formula & system & method & remark & result \\
\hline
the reaction Ru(cod)(CO)3* → Ru(cyclo[CCH2CH2CHCHCH2CH2CH])(CO)3* + H* on Ru(0001) & cod: 1,5-cyclooctadiene & harmonic transition-state theory on rev-vdW-DF2 & this method missed its lab check on barriers; a ligand is bound by another atom than usual & log10 of the forward rate constant in s⁻¹ (200 °C) 10.6; log10 of the forward rate constant in s⁻¹ (300 °C) 11.0; log10 of the forward rate constant in s⁻¹ (400 °C) 11.3; log10 of the backward rate constant in s⁻¹ (300 °C, per site at unit coverages) 4.5 \\
*IrH(CO) → *Ir(CO) + *H over Ir(111) & - & harmonic transition-state theory on optB88-vdW//rev-vdW-DF2 & the same calculation in rev-vdW-DF2 missed its lab check on barriers & log10 of the forward rate constant in s⁻¹ (200 °C) 10.5; log10 of the forward rate constant in s⁻¹ (300 °C) 11.0; log10 of the forward rate constant in s⁻¹ (400 °C) 11.4; log10 of the backward rate constant in s⁻¹ (300 °C, per site at unit coverages) 11.8 \\
surface step CH₂NCH₂* + O* → CH₂NCH* + OH* on the (111) face of copper & - & harmonic transition-state theory on rev-vdW-DF2 & this method missed its lab check on barriers & log10 of the forward rate constant in s⁻¹ (200 °C, per site at unit coverages) 4.0; log10 of the forward rate constant in s⁻¹ (300 °C, per site at unit coverages) 5.6; log10 of the forward rate constant in s⁻¹ (400 °C, per site at unit coverages) 6.7; log10 of the backward rate constant in s⁻¹ (300 °C, per site at unit coverages) 5.5 \\
*Zn(C₂H₅)₂F → *Zn(C₂H₅)₂ + *F over Mo(110) & - & harmonic transition-state theory on RPBE//rev-vdW-DF2 & a bond is so stretched that an adsorbate may be little more than its pieces; the path may not begin at the reactant's pose; no saddle was found on the path & log10 of the forward rate constant in s⁻¹ (200 °C) 13.0; log10 of the forward rate constant in s⁻¹ (300 °C) 13.0; log10 of the forward rate constant in s⁻¹ (400 °C) 13.1 \\
*HCN → *CN + *H over Rh(111) & - & harmonic transition-state theory on optB88-vdW//rev-vdW-DF2 & the same calculation in rev-vdW-DF2 missed its lab check on barriers & log10 of the forward rate constant in s⁻¹ (200 °C) 5.6; log10 of the forward rate constant in s⁻¹ (300 °C) 7.1; log10 of the forward rate constant in s⁻¹ (400 °C) 8.2; log10 of the backward rate constant in s⁻¹ (300 °C, per site at unit coverages) 5.9; log10 of the reaction probability per collision from the gas (300 °C) 0.0 \\
bond-breaking step that turns adsorbed AlH₃Cl into adsorbed AlH₃ plus chlorine adatom on Al/Rh-terminated RhAl(110) & - & harmonic transition-state theory on RPBE//rev-vdW-DF2 & - & log10 of the forward rate constant in s⁻¹ (200 °C) 6.7; log10 of the forward rate constant in s⁻¹ (300 °C) 7.8; log10 of the forward rate constant in s⁻¹ (400 °C) 8.6; log10 of the backward rate constant in s⁻¹ (300 °C, per site at unit coverages) 10.1 \\
Al(N(CH₃)₂)3I → Al(N(CH₃)₂)3 + I (all species adsorbed, Al₃Ta(110), Al termination) & - & harmonic transition-state theory on optB88-vdW//rev-vdW-DF2 & the same calculation in rev-vdW-DF2 missed its lab check on barriers & log10 of the forward rate constant in s⁻¹ (200 °C) 7.2; log10 of the forward rate constant in s⁻¹ (300 °C) 8.3; log10 of the forward rate constant in s⁻¹ (400 °C) 9.1; log10 of the backward rate constant in s⁻¹ (300 °C, per site at unit coverages) 2.3 \\